{"compound": "Ta5W3", "space_group": "P4/mmm", "system": "(104) surface", "method": "r²SCAN+rVV10", "surface energy [J/m²]": 3.26}